Computed values

## orthorhombic Au1 Ga3 La2 in Fmmm
r2SCAN meta-GGA results
gallium 4s occupation number per atom: 1.1
centre of gravity of the occupied Ga 4s states with respect to the Fermi energy: -6.46 eV
gallium 4p occupation number per atom: 2.3
centre of gravity of the occupied Ga 4p states with respect to the Fermi energy: -2.15 eV

## monoclinic As1 Ge1 K1 Te3 in P2₁/m
r²SCAN+rVV10 results
potassium 3p occupation number per atom: 6.0
normalized first moment of the occupied K 3p projected density of states about the VBM: -14.65 eV
germanium 4s occupation number per atom: 1.7
normalized first moment of the occupied Ge 4s projected density of states about the VBM: -7.64 eV
germanium 4p occupation number per atom: 2.4
normalized first moment of the occupied Ge 4p projected density of states about the VBM: -3.68 eV

## monoclinic Cu1 Pd4 Sn1 in C2/m
r2SCAN meta-GGA results
palladium 4d occupation number per atom: 9.4
centre of gravity of the occupied Pd 4d states with respect to the Fermi energy: -2.78 eV
copper 3d occupation number per atom: 9.8
centre of gravity of the occupied Cu 3d states with respect to the Fermi energy: -2.35 eV
tin 5s occupation number per atom: 1.3
centre of gravity of the occupied Sn 5s states with respect to the Fermi energy: -8.43 eV

## C24H46Cl2P2Pt in P-1
r²SCAN+rVV10 results
platinum 5d occupation number per atom: 8.8
normalized first moment of the occupied Pt 5d projected density of states about the VBM: -1.81 eV
carbon 2p occupation number per atom: 3.3
phosphorus 3p occupation number per atom: 2.9
hydrogen 1s occupation number per atom: 0.7
normalized first moment of the occupied H 1s projected density of states about the VBM: -4.87 eV

## orthorhombic Hg2 Rb1 in Imma
r2SCAN meta-GGA results
rubidium 4p occupation number per atom: 6.0
centre of gravity of the occupied Rb 4p states with respect to the Fermi energy: -12.79 eV
mercury 5d occupation number per atom: 10
centre of gravity of the occupied Hg 5d states with respect to the Fermi energy: -7.52 eV

## monoclinic C₆H₁₂ClNO₃ in P2₁
r²SCAN+rVV10 results
nitrogen 2p occupation number per atom: 3.9
normalized first moment of the occupied N 2p projected density of states about the VBM: -7.20 eV
chlorine 3p occupation number per atom: 5.7
normalized first moment of the occupied Cl 3p projected density of states about the VBM: -0.35 eV

## monoclinic As1 F8 Rb2 in C2/m
r2SCAN meta-GGA results
rubidium 4p occupation number per atom: 6.0
normalized first moment of the occupied Rb 4p projected density of states about the VBM: -7.18 eV
arsenic 4s occupation number per atom: 0.6
normalized first moment of the occupied As 4s projected density of states about the VBM: -9.83 eV
arsenic 4p occupation number per atom: 0.9
normalized first moment of the occupied As 4p projected density of states about the VBM: -5.91 eV

## monoclinic Cl5 Mn1 Pb1 Tl1 in C2/c
r²SCAN+U+rVV10 results
thallium 6s occupation number per atom: 2.0
normalized first moment of the occupied Tl 6s projected density of states about the VBM: -3.02 eV
thallium 6p occupation number per atom: 0.7
lead 6s occupation number per atom: 2.0
normalized first moment of the occupied Pb 6s projected density of states about the VBM: -5.87 eV
lead 6p occupation number per atom: 1.2

## triclinic Co1 La5 O16 Re3 in P-1
r²SCAN+U results
lanthanum 5d occupation number per atom: 1.1
normalized first moment of the occupied La 5d projected density of states about the VBM: -5.01 eV
lanthanum 4f occupation number per atom: 0.2
normalized first moment of the occupied La 4f projected density of states about the VBM: -3.94 eV
cobalt 3d occupation number per atom: 7.2
normalized first moment of the occupied Co 3d projected density of states about the VBM: -4.02 eV

## GdYAgIn in F-43m
r2SCAN meta-GGA results
gadolinium 5d occupation number per atom: 2.2
centre of gravity of the occupied Gd 5d states with respect to the Fermi energy: -1.81 eV
gadolinium 4f occupation number per atom: 7.0
centre of gravity of the occupied Gd 4f states with respect to the Fermi energy: -5.71 eV
yttrium 4d occupation number per atom: 2.0
centre of gravity of the occupied Y 4d states with respect to the Fermi energy: -1.79 eV

## LaWB4 in Pbam
r2SCAN meta-GGA results
boron 2p occupation number per atom: 2.5
normalized first moment of the occupied B 2p projected density of states about the VBM: -3.91 eV

## tetragonal Co1 Ni2 in I4₁/amd
r2SCAN meta-GGA results
cobalt 3d occupation number per atom: 7.7
centre of gravity of the occupied Co 3d states with respect to the Fermi energy: -3.12 eV
nickel 3d occupation number per atom: 8.8
centre of gravity of the occupied Ni 3d states with respect to the Fermi energy: -2.51 eV

## monoclinic B1 Ba1 H1 O3 in P2₁/c
r2SCAN meta-GGA results
oxygen 2p occupation number per atom: 5.1
normalized first moment of the occupied O 2p projected density of states about the VBM: -2.52 eV

## Ba2PdGa5 in Cmcm
r2SCAN meta-GGA results
gallium 4p occupation number per atom: 2.2
centre of gravity of the occupied Ga 4p states with respect to the Fermi energy: -2.71 eV

## half-Heusler GdPdBi
r²SCAN+rVV10 results
bismuth 6s occupation number per atom: 1.6
normalized first moment of the occupied Bi 6s projected density of states about the VBM: -11.48 eV
bismuth 6p occupation number per atom: 3.6
normalized first moment of the occupied Bi 6p projected density of states about the VBM: -3.01 eV

## monoclinic Hg1 Na2 Sn1 Te4 in C2
r²SCAN+rVV10 results
mercury 5d occupation number per atom: 10
normalized first moment of the occupied Hg 5d projected density of states about the VBM: -6.53 eV
tin 5s occupation number per atom: 1.3
normalized first moment of the occupied Sn 5s projected density of states about the VBM: -7.86 eV
tin 5p occupation number per atom: 2.2
tellurium 5s occupation number per atom: 1.8

## orthorhombic Al2 Ir2 Rh1 Sn1 Y3 in Amm2
r2SCAN meta-GGA results
aluminum 3p occupation number per atom: 2.1
centre of gravity of the occupied Al 3p states with respect to the Fermi energy: -2.93 eV
tin 5s occupation number per atom: 1.3
centre of gravity of the occupied Sn 5s states with respect to the Fermi energy: -8.05 eV
tin 5p occupation number per atom: 2.8
centre of gravity of the occupied Sn 5p states with respect to the Fermi energy: -3.22 eV

## tetragonal Bi1 Pd7 Sb2 in I4/mmm
r2SCAN meta-GGA results
antimony 5s occupation number per atom: 1.5
centre of gravity of the occupied Sb 5s states with respect to the Fermi energy: -10.49 eV
antimony 5p occupation number per atom: 3.3
centre of gravity of the occupied Sb 5p states with respect to the Fermi energy: -4.34 eV

## triclinic Na2 O7 Si2 Sn1 in P-1
r2SCAN meta-GGA results
tin 5s occupation number per atom: 0.6
normalized first moment of the occupied Sn 5s projected density of states about the VBM: -7.09 eV
tin 5p occupation number per atom: 0.9
normalized first moment of the occupied Sn 5p projected density of states about the VBM: -4.40 eV
silicon 3p occupation number per atom: 0.9
normalized first moment of the occupied Si 3p projected density of states about the VBM: -3.94 eV

## La4Mn3RuSi4 in P-4m2
r2SCAN meta-GGA results
ruthenium 4d occupation number per atom: 7.4
centre of gravity of the occupied Ru 4d states with respect to the Fermi energy: -2.58 eV
silicon 3p occupation number per atom: 3.1
centre of gravity of the occupied Si 3p states with respect to the Fermi energy: -2.73 eV

## hexagonal O12 Ra1 Sr2 Y6 in P-6
r2SCAN meta-GGA results
yttrium 4d occupation number per atom: 1.2
normalized first moment of the occupied Y 4d projected density of states about the VBM: -1.84 eV
oxygen 2p occupation number per atom: 5.1
normalized first moment of the occupied O 2p projected density of states about the VBM: -1.24 eV

## monoclinic Au1 Zr2 in C2/m
r2SCAN meta-GGA results
zirconium 4d occupation number per atom: 3.1
centre of gravity of the occupied Zr 4d states with respect to the Fermi energy: -1.56 eV
gold 5d occupation number per atom: 9.5
centre of gravity of the occupied Au 5d states with respect to the Fermi energy: -5.21 eV

## trigonal In1 La1 Pd1 Pt1 in P-3m1
r2SCAN meta-GGA results
platinum 5d occupation number per atom: 9.0
centre of gravity of the occupied Pt 5d states with respect to the Fermi energy: -3.21 eV
indium 5s occupation number per atom: 1.2
centre of gravity of the occupied In 5s states with respect to the Fermi energy: -6.06 eV
indium 5p occupation number per atom: 2.0
centre of gravity of the occupied In 5p states with respect to the Fermi energy: -2.96 eV

## Co2Pd in Fd-3m
r2SCAN meta-GGA results
cobalt 3d occupation number per atom: 7.7
centre of gravity of the occupied Co 3d states with respect to the Fermi energy: -3.21 eV
palladium 4d occupation number per atom: 9.3
centre of gravity of the occupied Pd 4d states with respect to the Fermi energy: -3.27 eV

## orthorhombic Co1 Fe2 Sn3 in Cmmm
r2SCAN meta-GGA results
tin 5p occupation number per atom: 2.8
centre of gravity of the occupied Sn 5p states with respect to the Fermi energy: -3.77 eV

## orthorhombic Al1 Ge2 La6 in Immm
r2SCAN meta-GGA results
germanium 4s occupation number per atom: 1.3
centre of gravity of the occupied Ge 4s states with respect to the Fermi energy: -8.06 eV
germanium 4p occupation number per atom: 2.8
centre of gravity of the occupied Ge 4p states with respect to the Fermi energy: -2.03 eV

## NiIrGe2 in Pmn21
r2SCAN meta-GGA results
germanium 4p occupation number per atom: 2.8
centre of gravity of the occupied Ge 4p states with respect to the Fermi energy: -4.17 eV

## tetragonal Mn1 Rb4 S4 in P4₂/nmc
r²SCAN+rVV10 results
rubidium 4p occupation number per atom: 6.0
centre of gravity of the occupied Rb 4p states with respect to the Fermi energy: -11.23 eV
manganese 3d occupation number per atom: 5.3
centre of gravity of the occupied Mn 3d states with respect to the Fermi energy: -3.33 eV
sulfur 3p occupation number per atom: 5.0
centre of gravity of the occupied S 3p states with respect to the Fermi energy: -2.23 eV

## orthorhombic Fe1 Mo5 in Cmmm
r2SCAN meta-GGA results
molybdenum 4d occupation number per atom: 5.2
centre of gravity of the occupied Mo 4d states with respect to the Fermi energy: -2.83 eV
iron 3d occupation number per atom: 6.5
centre of gravity of the occupied Fe 3d states with respect to the Fermi energy: -3.05 eV

## Mg2AgAu5 in I4/mmm
r2SCAN meta-GGA results
silver 4d occupation number per atom: 9.9
centre of gravity of the occupied Ag 4d states with respect to the Fermi energy: -5.11 eV
gold 5d occupation number per atom: 9.8
centre of gravity of the occupied Au 5d states with respect to the Fermi energy: -4.81 eV

## MgAgAs-type LuPtSb
r2SCAN meta-GGA results
lutetium 5d occupation number per atom: 2.2
normalized first moment of the occupied Lu 5d projected density of states about the VBM: -3.45 eV
lutetium 4f occupation number per atom: 14
normalized first moment of the occupied Lu 4f projected density of states about the VBM: -5.21 eV
platinum 5d occupation number per atom: 9.0
normalized first moment of the occupied Pt 5d projected density of states about the VBM: -4.18 eV

## monoclinic C₆H₃Cl₂OTl in P2₁/c
r²SCAN+rVV10 results
thallium 6s occupation number per atom: 1.9
normalized first moment of the occupied Tl 6s projected density of states about the VBM: -3.59 eV
thallium 6p occupation number per atom: 0.6
normalized first moment of the occupied Tl 6p projected density of states about the VBM: -3.80 eV
hydrogen 1s occupation number per atom: 0.7
normalized first moment of the occupied H 1s projected density of states about the VBM: -6.37 eV